| formula | system | functional | remark | ν̃_harm [cm⁻¹] |
|---|---|---|---|---|
| H-covered Si(001)-2×1 | band of the wag of BH2 bonded to two Ge (one mode per cell) at the reacting site after the step BH3(g) + H* → BH2* + H2(g) (at a surface Ge atom next to Ge), 2.4 nm² cell | rev-vdW-DF2 | the product may have lower forms | 750 |